Simulation summary

| Compound | Space group | measured | Theory | Remark | Formation energy per atom [eV/atom] |
|---|---|---|---|---|---|
| HfZrPt12Ag2 | I4/mmm | - | SCAN+rVV10 | doubtful: it includes the strain energy of another functional's geometry | -0.65 |
| Ti2IrGe2 | P4/mnc | - | hybrid DFT (HSE06) | doubtful: it includes the strain energy of another functional's geometry | -0.72 |
| HgZn4Se2Te3 | R3m | - | MACE-MPA-0 (machine-learned potential) | - | -0.47 |
| PdAu4Ag3 | I4/mmm | - | r2SCAN+SOC | doubtful: it includes the strain energy of another functional's geometry | -0.10 |
| VCrFeSi | F-43m | - | DFT (PBEsol) | - | -0.44 |
| Sr2Li3AgAl2Se8 | P2 | - | DFT (r2SCAN) | doubtful: it includes the strain energy of another functional's geometry | -1.30 |
| V16ON | Cmmm | - | DFT (r2SCAN) | - | -0.47 |
| TiGeO4 | C2/m | - | MACE-MPA-0 (machine-learned potential) | - | -2.47 |
| Cs3KNa4Se2Te2 | I4mm | - | DFT (PBEsol) | - | -1.04 |
| YRhPdIn | F-43m | - | DFT (r2SCAN) | - | -0.81 |
| BiPO4 (bismuth phosphate) | Cmcm | BiPO4 (monoclinic, P21/c): formation enthalpy = -1173 kJ/mol | r2SCAN+D3(BJ)-ATM | - | -2.11 |
| SnPbGe10S2Se10 | Cm | - | DFT (r2SCAN) | - | -0.23 |
| ErScP2O8 | I-4m2 | - | DFT (PBEsol) | - | -2.99 |
| Li2IrI5Br | Cm | - | rVV10 | - | -0.94 |
| Sc2PBi | P63/mmc | - | DFT (r2SCAN) | - | -1.26 |
| Ga5P3Sb2 | Imm2 | - | DFT (PBEsol) | - | -0.25 |